Crystal  Case  Theory  Remark  Result
interstitial H near the interface of SiO2 on the polar faces of 4H-SiC  1.6 Å into the amorphous SiO2 from interface 1, the Si face, (0001), of 4H-SiC against SiO2, bonded to 1 O at charge +1, bonded to 1 Si at charge -1  DFT-HSE06  one site in one model; its depth differs with its charge; this method missed its lab check  transition level above valence band of 4H-SiC (+1/-1) 2.55 eV; transition level below conduction band of 4H-SiC (+1/-1) 0.59 eV; transition level above valence band of amorphous SiO2 (+1/-1) 4.79 eV; transition level below conduction band of amorphous SiO2 (+1/-1) 2.68 eV
a C dangling bond (backed by three Si) with added F near the interface of Al2O3 on 4H-SiC(0001)  1.0 Å into the 4H-SiC from interface 2, the C face, (000-1), of 4H-SiC against Al2O3  DFT-r2SCAN  one site in one model; a lower structure may be missing; the passivant doesn't stay bonded at the defect; the defect moves or rebonds away from this site; the same calculation in HSE06 missed its lab check  transition level above valence band of 4H-SiC (0/-1) 0.32 eV; transition level above valence band of 4H-SiC (-1/-2) 0.64 eV